Simulation summary

* reaction Ti(CH3)(NH2)Cp2* → Ti(CH3)Cp2* + NH2* on N/Ti-terminated TiN(100): rev-vdW-DF2 (remark: the barrier may be too low, as DFT didn't follow the whole path) transition-state Ti–N bond length for the bond being broken 4.21 Å, absolute value of the transition-state imaginary frequency, frozen slab 78 cm⁻¹, net Bader charge of the adsorbate at the transition state -0.66 e, zero-point energy contribution to the forward activation barrier -0.10 eV